DFT results

crystal  symmetry  theory  atomic volume [Å^3/atom]
TaMoRhPt  Pmmm  BEEF-vdW  15.7